## AlCuGaIr in #67
DFT-r2SCAN results
hyperbolic spectral bandwidth Δ(ħω): 0.00 eV
average interband ε₂ between 800 and 2500 nm: 6.9

## YAgCuTe3 in P21/m
r2SCAN+rVV10 results
shortest Cu–Cu distance: 2.57 Å
nearest-neighbour Cu–Te distance: 2.61 Å
nearest-neighbour Ag–Te distance: 2.83 Å
nearest-neighbour Y–Te distance: 3.09 Å

## Br6Fr2LiYb in #225
r2SCAN+rVV10 results
ΔE to next VB (same spin): 0.00 eV

## FeMoO4Cl in P4/nmm
r2SCAN+U results
n(Fe 3d) per atom summed over filled states: 5.6
centroid of the occupied Fe 3d PDOS (E_VBM = 0): -5.42 eV
n(Mo 4d) per atom summed over filled states: 3.3
centroid of the occupied Mo 4d PDOS (E_VBM = 0): -3.82 eV
n(O 2p) per atom summed over filled states: 4.8
centroid of the occupied O 2p PDOS (E_VBM = 0): -2.28 eV

## Hf4Ni3As8 in P-4m2
DFT-r2SCAN results
mean Bader charge on hafnium atoms: 1.76 e
mean Bader charge on nickel atoms: -0.19 e
mean Bader charge on arsenic atoms: -0.81 e

## Ag2InS4Y in #74
DFT-HSE06 results
computed smallest valence-to-conduction band separation at the same k-point: 1.13 eV
computed energy gap including spin-orbit interaction: 1.05 eV

## Ba2Hf3Se8 in #12
DFT-HSE06 results
computed band-gap energy: 2.07 eV

## BrClOTl4 in #11
r2SCAN+rVV10 results
mean Bader charge on thallium atoms: 0.64 e
mean Bader charge on oxygen atoms: -1.17 e
mean Bader charge on bromine atoms: -0.67 e
mean Bader charge on chlorine atoms: -0.73 e

## Br3CsRb2 in #164
r2SCAN+rVV10 results
splitting of the top two valence bands: 0.00 eV

## B6IrMg2 in #55
DFT-r2SCAN results
volume per atom: 9.4 Å3/atom

## GaCr3Te6 in P3m1
r2SCAN+rVV10 results
remark: metallic, and in good metals electrons carry most of the heat
Pugh's ductility index (B/G): 2.38
P-wave velocity VP: 3.45 km/s
shear wave velocity: 1.79 km/s
average elastic wave velocity vm: 2.01 km/s
Debye temperature TD: 199 K
minimum lattice thermal conductivity κ_min: 0.43 W m-1 K-1

## SrPtAs in I41md
DFT-r2SCAN results
magnitude of e²qQ/h at the As site: 54.7 MHz
highest zero-field quadrupole resonance frequency of the As nuclei: 27.8 MHz

## Au8SnSb6 in P-1, 119Sn Mössbauer spectrum
DFT-r2SCAN results
Sn isomer shift δ (vs. CaSnO3 or SnO2): 2.60 mm/s
ΔEQ(Sn): 1.40 mm/s
electric field gradient Vzz at Sn: -15.6 ×10²¹ V/m²
asymmetry parameter of the electric field gradient at Sn: 0.70

## Fe7GaN2 in Fm-3m
DFT-r2SCAN results
dip position in the reflection spectrum: 610 nm
dip reflectance: 45 %

## GaMg2Pt3 in #166
DFT-r2SCAN results
CIELAB lightness: 82
a* value: -2
CIE b*: 5
chroma C*: 5

## Cs2InP in #38
r2SCAN+rVV10 shifted to the HSE06 gap results
computed absorption threshold measured from the band-gap energy: 0.02 eV
direct-transition absorption onset at α = 10 × 10⁴ cm⁻¹: 1.55 eV
direct absorption coefficient at 589 nm: 12 per μm
ideal solar conversion efficiency of a 0.5 micron thick PV cell without phonon-assisted absorption: 23.6 %